Calculations on a (110) film of Ca3SnSe4 (about 12 Å thick ({100} on the underlying cubic axes)) with r2SCAN yield an ionization potential (IP) of 4.2 eV.